Computed values

wurtzite GaN [P63mc], interstitial F next to interstitial F, charge -1, spin 1/2, about Cs symmetry, nucleus: F with 1 Ga at 1.92 Å, part of the defect, 2.28 Å from the atom with the most spin, mean of 2 alike / DD-PBE0 on HSE06 geometries / isotropic ¹⁹F hyperfine coupling a: 137 MHz / axial ¹⁹F hyperfine coupling b (A∥ = a + 2b): 72.7 MHz / net spin on the atom (in its Voronoi cell): 0.037 electrons
4H-SiC, V(Si)-Fᵢ associate, 4H polytype, charge 0, spin 3/2, on the hexagonal site of Si, about Cs symmetry, nucleus: F with 1 C at 1.44 Å, part of the defect, 2.45 Å from the atom with the most spin / PBEsol on HSE06 geometries (remark: a state with opposed spins is lower; not HSE06's ground state; in a test radical the isotropic part was over 25% off the all-electron value) / isotropic ¹⁹F hyperfine coupling a: 351 MHz / axial ¹⁹F hyperfine coupling b (A∥ = a + 2b): -21.6 MHz
ZnGaInO₄ [P2/m, No. 10], Mg(Zn)-Fᵢ associate, Ga and Zn ordered in rows, charge 0, spin 1/2, about C1 symmetry, nucleus: F with 1 Ga at 1.85 Å and 1 Mg at 1.88 Å, part of the defect, 2.26 Å from the atom with the most spin / DD-PBE0 on HSE06 geometries (remark: a lower, rearranged state exists) / isotropic ¹⁹F hyperfine coupling a: 66.7 MHz / axial ¹⁹F hyperfine coupling b (A∥ = a + 2b): 66.0 MHz / net spin on the atom (in its Voronoi cell): 0.030 electrons
monoclinic HfO₂ [P2₁/c, No. 14], F(O)-Fᵢ associate, charge +1, spin 1/2, on the O site with 3 Hf at a mean 2.08 Å, about C1 symmetry, nucleus: F with 1 O at 2.13 Å, 3 Hf at 2.22 to 2.47 Å and 1 F at 2.29 Å, part of the defect, 2.13 Å from the atom with the most spin / DD-PBE0 on HSE06 geometries (remark: a lower, rearranged state exists) / isotropic ¹⁹F hyperfine coupling a: 309 MHz / axial ¹⁹F hyperfine coupling b (A∥ = a + 2b): 151 MHz / net spin on the atom (in its Voronoi cell): 0.077 electrons
α-Al2O3 [R-3c], F on O's site, charge 0, spin 1/2, about C2 symmetry, nucleus: F with 2 Al at 1.78 Å, part of the defect, 2.5 Å from the atom with the most spin / DD-PBE0 on HSE06 geometries (remark: this charge is never the stable one) / isotropic ¹⁹F hyperfine coupling a: 2144 MHz / axial ¹⁹F hyperfine coupling b (A∥ = a + 2b): 133 MHz / net spin on the atom (in its Voronoi cell): 0.171 electrons
quartz (SiO₂) [P3₂21, No. 154], N(O)-Fᵢ associate, charge +1, spin 1/2, about C1 symmetry, nucleus: F with 1 N at 1.33 Å, part of the defect, 1.33 Å from the atom with the most spin / DD-PBE0 on HSE06 geometries / isotropic ¹⁹F hyperfine coupling a: 234 MHz / axial ¹⁹F hyperfine coupling b (A∥ = a + 2b): 319 MHz / net spin on the atom (in its Voronoi cell): 0.127 electrons
diamond (C), F(C) defect, charge 0, spin 3/2, about C3v symmetry, nucleus: F with 1 C at 1.35 Å, part of the defect, 2.02 Å from the atom with the most spin / PBEsol on HSE06 geometries (remark: a state with opposed spins is lower; not HSE06's ground state; in a test radical the isotropic part was over 25% off the all-electron value) / isotropic ¹⁹F hyperfine coupling a: 962 MHz / axial ¹⁹F hyperfine coupling b (A∥ = a + 2b): -31.9 MHz
zinc blende Si₀.₅Ge₀.₅, V(Ge)-Fᵢ associate, an ordered alloy, charge -1, spin 1, about Cs symmetry, nucleus: F with 1 Si at 1.63 Å, part of the defect, 2.84 Å from the atom with the most spin / HSE06 (remark: rough, as it's sensitive to the k-mesh; in a test radical the isotropic part was over 25% off the all-electron value) / isotropic ¹⁹F hyperfine coupling a: -4.13 MHz / axial ¹⁹F hyperfine coupling b (A∥ = a + 2b): -5.83 MHz
zinc blende GaAs [F4̄3m, No. 216], F(As) defect, charge +1, spin 1/2, about Cs symmetry, nucleus: F with 2 Ga at 2.04 to 2.05 Å, part of the defect, 3.13 Å from the atom with the most spin / PBEsol on HSE06 geometries (remark: this charge is never the stable one; in a test radical the isotropic part was over 25% off the all-electron value) / isotropic ¹⁹F hyperfine coupling a: 524 MHz / axial ¹⁹F hyperfine coupling b (A∥ = a + 2b): 21.2 MHz
Si₂N₂O [Cmc2₁, No. 36], F(O)-V(Si) associate, charge -2, spin 1/2, about C1 symmetry, nucleus: F with 1 Si at 1.58 Å, part of the defect, 3.0 Å from the atom with the most spin / HSE06 (remark: in a test radical the isotropic part was over 25% off the all-electron value) / isotropic ¹⁹F hyperfine coupling a: -7.13 MHz / axial ¹⁹F hyperfine coupling b (A∥ = a + 2b): 3.64 MHz
bixbyite In₂O₃, Fᵢ-Hᵢ associate, charge +1, spin 1/2, about C1 symmetry, nucleus: F with 3 In at 2.14 to 2.40 Å and 1 O at 2.43 Å, part of the defect, 4.72 Å from the atom with the most spin / PBEsol on HSE06 geometries (remark: the defect's images may have set the spin's place; in a test radical the isotropic part was over 25% off the all-electron value) / isotropic ¹⁹F hyperfine coupling a: -1.43 MHz / axial ¹⁹F hyperfine coupling b (A∥ = a + 2b): 48.3 MHz
diamond-cubic Ge [Fd-3m], vacancy of Ge next to interstitial F, at the measured lattice, charge -2, spin 1/2, about C1 symmetry, nucleus: F with 1 Ge at 1.80 Å, part of the defect, 2.6 Å from the atom with the most spin / PBEsol on HSE06 geometries (remark: probably depends on the cell's size; sensitive to the k-mesh; in a test radical the isotropic part was over 25% off the all-electron value) / isotropic ¹⁹F hyperfine coupling a: 16.0 MHz / axial ¹⁹F hyperfine coupling b (A∥ = a + 2b): 12.8 MHz